Formula	Symmetry	Functional	Remark	Maximum magnetic moment on an individual atom [Bohr magnetons]	Magnetisation μ_0M [T]	abs(P(E_F)) [%]	Energy of the lowest non-ferromagnetic order relative to the ferromagnetic state [meV per magnetic atom]
Co11Sc3B4	P6/mmm	DFT (r2SCAN)	the magnetic order is undecided	1.97	0.61	50	3